Relaxed structures from a DFT study of the etch step SF6(g) → 2 F (each on 1 Ta) + SF4 (on 1 Ta), where the SF4 is held only through its F, with no bond from its S to the surface (SF6 breaking its S-F bond) on bare TaC(100)

They can include metastable forms and reference structures, such as a clean host or a free molecule. Learned potentials proposed many of the starting structures, and made any amorphous part.

A slab (C52F6STa52), relaxed in r2SCAN+rVV10 with the first 52 atoms held:
111
Lattice="11.3545 0 0 0 11.3545 0 0 0 25" pbc="T T F"
C 0 0 6
Ta 2.184 0.437 6
C 4.367 0.873 6
Ta 6.551 1.31 6
C 8.734 1.747 6
Ta 10.918 2.184 6
C 1.747 2.62 6
Ta 3.93 3.057 6
C 6.114 3.494 6
Ta 8.298 3.93 6
C 10.481 4.367 6
Ta 1.31 4.804 6
C 3.494 5.241 6
Ta 5.677 5.677 6
C 7.861 6.114 6
Ta 10.044 6.551 6
C 0.873 6.987 6
Ta 3.057 7.424 6
C 5.241 7.861 6
Ta 7.424 8.298 6
C 9.608 8.734 6
Ta 0.437 9.171 6
C 2.62 9.608 6
Ta 4.804 10.044 6
C 6.987 10.481 6
Ta 9.171 10.918 6
Ta 0 0 8.227
C 2.184 0.437 8.227
Ta 4.367 0.873 8.227
C 6.551 1.31 8.227
Ta 8.734 1.747 8.227
C 10.918 2.184 8.227
Ta 1.747 2.62 8.227
C 3.93 3.057 8.227
Ta 6.114 3.494 8.227
C 8.298 3.93 8.227
Ta 10.481 4.367 8.227
C 1.31 4.804 8.227
Ta 3.494 5.241 8.227
C 5.677 5.677 8.227
Ta 7.861 6.114 8.227
C 10.044 6.551 8.227
Ta 0.873 6.987 8.227
C 3.057 7.424 8.227
Ta 5.241 7.861 8.227
C 7.424 8.298 8.227
Ta 9.608 8.734 8.227
C 0.437 9.171 8.227
Ta 2.62 9.608 8.227
C 4.804 10.044 8.227
Ta 6.987 10.481 8.227
C 9.171 10.918 8.227
Ta 2.192 0.436 10.4
Ta 6.542 1.313 10.396
Ta 10.913 2.212 10.404
Ta 3.922 3.051 10.396
Ta 8.333 3.969 10.417
Ta 1.266 4.789 10.402
Ta 5.709 5.682 10.403
Ta 10.012 6.547 10.442
Ta 3.059 7.428 10.39
Ta 7.469 8.279 10.42
Ta 0.396 9.161 10.403
Ta 4.807 10.051 10.395
Ta 9.178 10.882 10.4
C 11.353 0.005 10.474
C 4.368 0.874 10.471
C 8.732 1.747 10.474
C 1.744 2.62 10.474
C 6.121 3.496 10.472
C 10.478 4.373 10.487
C 3.492 5.241 10.471
C 7.858 6.114 10.468
C 0.867 6.983 10.473
C 5.249 7.863 10.472
C 9.61 8.727 10.49
C 2.611 9.604 10.471
C 6.991 10.475 10.475
Ta 0.007 0.004 12.536
Ta 4.367 0.869 12.542
Ta 8.725 1.744 12.534
Ta 1.758 2.619 12.542
Ta 6.101 3.483 12.534
Ta 3.5 5.242 12.53
Ta 0.894 6.989 12.533
Ta 5.223 7.867 12.534
Ta 2.624 9.61 12.533
Ta 6.981 10.483 12.54
C 2.182 0.434 12.721
C 6.551 1.311 12.719
C 10.918 2.175 12.699
C 3.928 3.058 12.72
C 8.289 3.917 12.682
Ta 10.491 4.354 12.747
C 1.322 4.805 12.688
C 5.662 5.675 12.691
Ta 7.835 6.11 12.653
C 10.051 6.551 12.668
C 3.057 7.423 12.717
C 7.412 8.307 12.681
C 0.45 9.173 12.688
C 4.804 10.045 12.72
C 9.17 10.924 12.699
Ta 9.615 8.748 12.765
F 10.491 4.466 14.724
F 9.657 8.64 14.722
F 7.754 6.093 14.764
S 9.42 6.345 15.879
F 8.922 5.092 16.641
F 8.561 7.339 16.705
F 10.684 6.521 16.831

A slab (C52F6STa52), relaxed in r2SCAN+rVV10 with the first 52 atoms held:
111
Lattice="11.3545 0 0 0 11.3545 0 0 0 25" pbc="T T F"
C 0 0 6
Ta 2.184 0.437 6
C 4.367 0.873 6
Ta 6.551 1.31 6
C 8.734 1.747 6
Ta 10.918 2.184 6
C 1.747 2.62 6
Ta 3.93 3.057 6
C 6.114 3.494 6
Ta 8.298 3.93 6
C 10.481 4.367 6
Ta 1.31 4.804 6
C 3.494 5.241 6
Ta 5.677 5.677 6
C 7.861 6.114 6
Ta 10.044 6.551 6
C 0.873 6.987 6
Ta 3.057 7.424 6
C 5.241 7.861 6
Ta 7.424 8.298 6
C 9.608 8.734 6
Ta 0.437 9.171 6
C 2.62 9.608 6
Ta 4.804 10.044 6
C 6.987 10.481 6
Ta 9.171 10.918 6
Ta 0 0 8.227
C 2.184 0.437 8.227
Ta 4.367 0.873 8.227
C 6.551 1.31 8.227
Ta 8.734 1.747 8.227
C 10.918 2.184 8.227
Ta 1.747 2.62 8.227
C 3.93 3.057 8.227
Ta 6.114 3.494 8.227
C 8.298 3.93 8.227
Ta 10.481 4.367 8.227
C 1.31 4.804 8.227
Ta 3.494 5.241 8.227
C 5.677 5.677 8.227
Ta 7.861 6.114 8.227
C 10.044 6.551 8.227
Ta 0.873 6.987 8.227
C 3.057 7.424 8.227
Ta 5.241 7.861 8.227
C 7.424 8.298 8.227
Ta 9.608 8.734 8.227
C 0.437 9.171 8.227
Ta 2.62 9.608 8.227
C 4.804 10.044 8.227
Ta 6.987 10.481 8.227
C 9.171 10.918 8.227
Ta 2.148 0.429 10.4
Ta 6.591 1.275 10.418
Ta 10.901 2.139 10.42
Ta 3.934 3.066 10.395
Ta 8.303 3.899 10.403
Ta 1.317 4.801 10.395
Ta 5.671 5.686 10.395
Ta 10.047 6.549 10.391
Ta 3.058 7.416 10.4
Ta 7.41 8.341 10.402
Ta 0.426 9.212 10.403
Ta 4.832 10.049 10.404
Ta 9.167 10.95 10.442
C 4.368 0.876 10.474
C 8.736 1.75 10.468
C 1.742 2.616 10.475
C 6.117 3.486 10.473
C 10.484 4.36 10.472
C 3.494 5.24 10.471
C 7.861 6.116 10.47
C 0.871 6.996 10.47
C 5.241 7.864 10.474
C 9.604 8.741 10.473
C 2.625 9.609 10.474
C 6.993 10.484 10.487
C 11.347 11.352 10.49
Ta 4.364 0.882 12.533
Ta 1.749 2.627 12.54
Ta 6.103 3.507 12.535
Ta 10.487 4.385 12.534
Ta 3.49 5.241 12.542
Ta 7.862 6.107 12.53
Ta 0.876 6.984 12.533
Ta 5.24 7.849 12.543
Ta 9.609 8.714 12.533
Ta 2.625 9.6 12.536
C 2.191 0.438 12.699
C 6.537 1.319 12.683
Ta 8.731 1.772 12.653
C 10.928 2.196 12.681
C 3.932 3.057 12.719
C 8.296 3.945 12.691
C 1.311 4.804 12.719
C 5.679 5.679 12.724
C 10.044 6.551 12.717
C 3.055 7.425 12.72
C 7.426 8.285 12.688
C 0.439 9.158 12.688
C 4.795 10.044 12.699
Ta 6.974 10.472 12.744
C 9.172 10.911 12.668
Ta 0.014 11.348 12.766
F 7.085 10.471 14.724
F 11.262 11.31 14.722
F 8.718 1.854 14.764
S 8.944 0.187 15.881
F 7.689 0.702 16.628
F 9.942 1.036 16.714
F 9.095 10.278 16.837
